{"compound": "Si(111), with one F on each top Si atom", "system": "etch step (*Si)SiF3 + H2O(g) → *SiH + SiF3(OH)(g) (H2O breaking the last Si-Si back bond; once the site has reacted with 2 F2), 1.15 nm² cell", "method": "HSE06-D3(BJ)//r²SCAN+rVV10", "remark": "an adsorbed atom starts beneath the surface; its k-points omit Γ, so the gap may be too wide", "computed E_gap (thin slab, incl. surface states, before reaction) [eV]": 1.94, "highest occupied orbital energy of the initial slab on the absolute vacuum scale [eV]": -7.45, "position of the slab's lowest empty level prior to reaction, with the vacuum level set to zero [eV]": -5.51}
{"compound": "SiO2(101) (α-cristobalite, 4.9 single silanols/nm²)", "system": "reaction O-SiH2I* + H → O-SiH2* + HI (ligand's removal by a hydrogen atom; following O-H* + SiH2I2 → O-SiH2I* + HI; the grafted Si is bonded to one O of the surface), 1.63 nm² surface cell", "method": "HSE06-D3(BJ)//r²SCAN+rVV10", "computed energy gap of the unreacted thin slab including surface states [eV]": 6.28, "top of the slab's occupied states referenced to vacuum before the step [eV]": -7.59, "slab ε_LUMO referenced to the vacuum level (before reaction) [eV]": -1.31, "computed E_gap (thin slab, incl. surface states, after reaction, any gas product removed) [eV]": 3.08, "E_HOMO − E_vac of the slab after the reaction step with any gaseous product removed [eV]": -5.81, "lowest unoccupied orbital energy of the slab on the vacuum scale after the step, once any gaseous product has left [eV]": -2.74}
{"compound": "amorphous Si3N4 with surface concentrations [F] = 4.3 nm⁻² and [NH] = 4.3 nm⁻²", "system": "etch step (*N)2SiF2 + CH3F(g) → (*N)SiF3 + *N(CH3) (CH3F breaking the Si-N back bond; once the site has reacted with 1 HF), 1.16 nm² slab cell, reaction at the Si with starting bonds of 1.58 and 1.58 Å to F and 1.72 and 1.74 Å to N, of which the 1.72 Å one is cleaved", "method": "r²SCAN+rVV10", "remark": "one patch of a glass that a learned potential made; one site of one small amorphous model; the surface is metastable, as it has a lower form", "computed E_gap (thin slab, incl. surface states, before reaction) [eV]": 4.18, "computed thin-slab energy gap at the reaction saddle point, taking surface states into account [eV]": 1.61}